DFT results

At the optB88-vdW//rev-vdW-DF2 level, CO₂(ads) → CO(ads) + O(ads) on the Rh(100) surface (remark: the same calculation in rev-vdW-DF2 missed its lab check) shows an intrinsic activation energy of the surface step, from the adsorbed reactant of 0.24 eV and a transition-state energy referenced to the vapor-phase reactant of -0.16 eV.
According to RPBE//rev-vdW-DF2, CH₂CHCH(CH₂)O(ads) → CH₂CCH(CH₂)O(ads) + H(ads) on the Ir(100) surface has an intrinsic activation energy of the surface step, from the adsorbed reactant of 0.50 eV.
At the r2SCAN+rVV10//rev-vdW-DF2 level, H* release from Mo((CH₃)₃CN)2(N(CH₃)₂)2* to form Mo((CH₃)₃CN)2(CH₃NCH₂)(N(CH₃)₂)* on Mo(321) bearing a coadsorbed Si layer of 5.4 atoms per nm² (in-plane cell area 1.67 nm²) (remark: the same calculation in rev-vdW-DF2 missed its lab check on clean surfaces' barriers) shows an intrinsic activation energy of the surface step, from the adsorbed reactant of 0.64 eV and a transition-state energy referenced to the vapor-phase reactant of -2.71 eV.
At the RPBE//rev-vdW-DF2 level, the reaction Ru(EtCp)(dmpd)* → Ru(dmpd)* + (EtCp)* on Ru(10-15) precovered with 1.2 dmpd per nm² (1.69 nm² cell, dmpd: 2,4-dimethylpentadienyl) (remark: the barrier may be far too high, as the path may not begin at the reactant's lowest pose; the reactant is unbound in this method, so this means little) shows an intrinsic activation energy of the surface step, from the adsorbed reactant of 0.87 eV.